DFT results

According to DFT (PBEsol), the SrFe$_{2}$NAs (100) surface [Cmcm] (3.9 Å film) has a work function of 3.32 eV.